Calculated properties

RbGeAs in P3m1 was studied in r2SCAN, where its formation energy from the elements equals -0.36 eV/atom.
BaSrCa4P4 in #12 was studied in AM05, where its formation energy from the elements equals -1.17 eV/atom.
Within mBEEF, CsInI2 in #166 is found to have a formation energy from the elements of -1.20 eV/atom.
Within PBEsol, PbBeZn2S4 in #156 is found to have a formation energy from the elements of -0.67 eV/atom.
Within LDA, Sc2SnSe4 in #227 is found to have a formation energy from the elements of -1.27 eV/atom.
Within PET-OMat-S+D3(BJ) (machine-learned potential), CdHg3Zn4Te8 in P3m1 is found to have a formation energy from the elements of -0.25 eV/atom.
Within r2SCAN, VMnIn in I4mm is found to have a formation energy from the elements of 0.17 eV/atom.
Mn3CrRu4 in Im-3m was studied in PBEsol, where its formation energy from the elements equals 0.13 eV/atom.
Within r2SCAN, Na4AuIBrCl in #10 is found to have a formation energy from the elements of -1.40 eV/atom.
Cs2AuGaH6 in #8 was studied in PBEsol, where its formation energy from the elements equals -0.22 eV/atom.
Within SCAN+rVV10, Pd2PtTeS5 in #8 is found to have a formation energy from the elements of -0.43 eV/atom.
Within optB86b-vdW, Zr2Al in #140 (remark: doubtful: it includes the strain energy of another functional's geometry) is found to have a formation energy from the elements of -0.32 eV/atom.
Within HSE06, Co9Ni2Ir in #189 (remark: doubtful: the run may have ended in a false, metastable or unconverged electronic or spin state) is found to have a formation energy from the elements of -0.04 eV/atom.
MgCdZnS3 in #8 was studied in MS0, where its formation energy from the elements equals -1.02 eV/atom.
TiOs2Sn in #225 was studied in rSCAN, where its formation energy from the elements equals -0.34 eV/atom.
PbGe8C in #160 was studied in HSE06, where its formation energy from the elements equals 0.42 eV/atom.